Q: What does r²SCAN on r²SCAN+rVV10 geometries give for a free-standing (001) film of 7 cation layers cut from monoclinic (P21/c) HfO2 (bare) (remark: not checked against measurements)?
A: The surface energy γ (mean of both faces) is 1.77 J/m^2, the excess energy over the monoclinic bulk crystal (space group P21/c) is 416.3 meV per cation and the vacuum-level difference ΔE_vac between the two sides (absolute value) is 0.02 eV.

Q: What does r²SCAN+rVV10//rev-vdW-DF2 give for the (111) surface plane of orthorhombic titanium monosilicide (TiSi) (space group Pnma) (outer planes as cut: Si/Ti/Ti/Si at depths of 0.0/0.3/0.5/0.8 Å, axes: 6.5 × 3.6 × 5.0 Å) (remark: not checked against measurements)?
A: The surface energy γ is 2.56 J/m^2.